| Formula | Case | Theory | Remark | Result |
|---|---|---|---|---|
| W(110), with half a layer of O in threefold hollows (2×1) | reaction Ru(EtCp)2 → C14H17Ru* + H* (by C-H scission, on the surface's metal atoms; Ru(EtCp)2 = bis(ethylcyclopentadienyl)ruthenium) at a full inhibitor layer of butanethiol (bound by BuSH → C4H9S* + ½ H2; 5.3 per nm²), 1.70 nm² cell, gas at 10 Pa | transition-state theory on r²SCAN+rVV10 | not checked against measurements; from a constrained structure, not a true saddle; with estimated vibrations | Arrhenius activation energy of the reaction from the adsorbed state (250 °C) 6.74 eV; log10 of the prefactor of the reaction from the adsorbed state in s⁻¹ (250 °C) 13.5; log10 of the rate constant of the reaction from the adsorbed state in s⁻¹ (250 °C) -51.4; log10 of the reaction probability per collision (250 °C) -64.5 |
| amorphous HfO2 film surface with an areal OH density of 6.7/nm² | reaction Hf(NO3)4 → Hf(NO3)3* + NO3* at a full inhibitor layer of (dimethylamino)trimethylsilane (bound by SiMe3(NMe2) + H* → SiC3H9* + C2H7N; 2.5 per nm²), less one molecule per cell,, supercell area 1.19 nm², p_gas = 10 Pa | transition-state theory on r²SCAN+rVV10 | not checked against measurements; one patch of a glass that a learned potential made; the product can fall back, so it assumes a further step that takes 1 s; with estimated vibrations | log10 of the net rate per site in s⁻¹, ignoring competing reactions (150 °C) 1.0; log10 of the net rate per site in s⁻¹, ignoring competing reactions (250 °C) 1.1; log10 of the net rate per site in s⁻¹, ignoring competing reactions (350 °C) 1.0 |
| methylated amorphous SiO2 with 2.8 Si-CH3/nm² and 1.4 OH/nm² (model of SiOCH) | tris(dimethylamino)silane adsorbed on a full inhibitor layer of (dimethylamino)trimethylsilane (bound by SiMe3(NMe2) + H* → SiC3H9* + C2H7N; 0.7 per nm²), supercell area of 1.45 nm² | ωB97M-V//r²SCAN+rVV10 | not checked against measurements; one patch of a glass that a learned potential made; the slab may have a lower form | molecular adsorption energy (negative if bound) -0.84 eV |
| bare (100) face of TiN | H2 adsorbed on a full inhibitor layer of 1,3-dimethylimidazol-2-ylidene (bound by IMe → C5H7N2* + ½ H2; 3.4 per nm²), supercell area 1.78 nm², p_gas = 10 Pa | transition-state theory on rev-vdW-DF2//r²SCAN+rVV10 | r2SCAN+rVV10 missed its lab check on layers' densities and losses | log10 of the equilibrium fractional coverage by the intact molecule, ignoring reactions (250 °C) -7.8 |